Compound  Space group  Method  Result
Rb5GdMo4O16  P2/m  r²SCAN+U  phonon mean free path at 50% cumulative lattice thermal conductivity at room temperature (BTE, r2SCAN+U) 4.6 nm; four-phonon scattering fraction for heat-carrying modes at room temperature from the Boltzmann transport equation with r2SCAN+U 33.2 %
cubic TiV₂O₄  Fd3̄m  r²SCAN+U  phonon mean free path at 50% cumulative lattice thermal conductivity at room temperature (BTE, r2SCAN+U) 89.9 nm; four-phonon scattering fraction for heat-carrying modes at room temperature from the Boltzmann transport equation with r2SCAN+U 7.0 %
monoclinic Na₄CuO₃  Cc  r²SCAN+U  phonon mean free path at 50% cumulative lattice thermal conductivity at room temperature (BTE, r2SCAN+U) 1.6 nm; four-phonon scattering fraction for heat-carrying modes at room temperature from the Boltzmann transport equation with r2SCAN+U 25.7 %
monoclinic La₅Mo₂O₁₂  C2  r²SCAN+U  phonon mean free path at 50% cumulative lattice thermal conductivity at room temperature (BTE, r2SCAN+U) 44.9 nm; four-phonon scattering fraction for heat-carrying modes at room temperature from the Boltzmann transport equation with r2SCAN+U 4.3 %; ratio of polycrystalline (50 nm grains) to single-crystal lattice thermal conductivity at room temperature in r2SCAN+U 56.7 %
triclinic Cs₃Mn₃V₄O₁₆  P1̄  r²SCAN+U  phonon mean free path at 50% cumulative lattice thermal conductivity at room temperature (BTE, r2SCAN+U) 2.1 nm; four-phonon scattering fraction for heat-carrying modes at room temperature from the Boltzmann transport equation with r2SCAN+U 20.5 %
CuCrO4  P-1  r²SCAN+U  phonon mean free path at 50% cumulative lattice thermal conductivity at room temperature (BTE, r2SCAN+U) 19.2 nm; four-phonon scattering fraction for heat-carrying modes at room temperature from the Boltzmann transport equation with r2SCAN+U 14.4 %
LiNi3O4  C2/m  r²SCAN+U  phonon mean free path at 50% cumulative lattice thermal conductivity at room temperature (BTE, r2SCAN+U) 44.9 nm; four-phonon scattering fraction for heat-carrying modes at room temperature from the Boltzmann transport equation with r2SCAN+U 9.2 %; increase in κ_L for isotopically pure versus natural material at room temperature in r2SCAN+U 1.32 %
orthorhombic YMn₂O₅  Pbam  r²SCAN+U  phonon mean free path at 50% cumulative lattice thermal conductivity at room temperature (BTE, r2SCAN+U) 67.2 nm; four-phonon scattering fraction for heat-carrying modes at room temperature from the Boltzmann transport equation with r2SCAN+U 3.0 %